Computed values

MgTi₂O₄ in #139 by DFT (PBEsol) → net magnetic moment μ 0.28 μB/atom
cubic BaF₂, +1.6% uniaxial strain along [111], other dimensions held by DFT (PBE) (remark: doubtful) → average nearest-neighbor distance 2.709 Å, minimum first-shell distance around Ba 2.709 Å
TaWMoP₃ in #38 by optB88-vdW → average volume per atom 15.3 Å³/atom
Cd₄S₂SeTe in #156 by PBE+D3 → calculated energy gap 0.00 eV
CoFeN2 in P-4m2, +0.8% biaxial strain in the (001) plane by DFT (PBEsol) → strain along the (001) plane normal -1.079 %
YRu₃Si₂ in #191, -1% biaxial strain in the (0001) plane by DFT (PBEsol) → average volume per atom 15.6 Å³/atom
ScNbAs₂ in #187, at 10 GPa by DFT (PBEsol) → a-axis length 3.554 Å, unit-cell parameter c 12.65 Å, ρ_calc 6.906 g/cm3, average nearest-neighbor distance 2.568 Å, minimum first-shell distance around Sc 2.566 Å, first-shell Sc bond distance (max.) 2.637 Å
ScCo₄Al₈ in #139, +0.8% biaxial strain in the (110) plane by PET-OMat-S (machine-learned potential) → E(ε) − E(0) 1.354 meV per atom, average in-plane stress (tensile positive) 1.928 GPa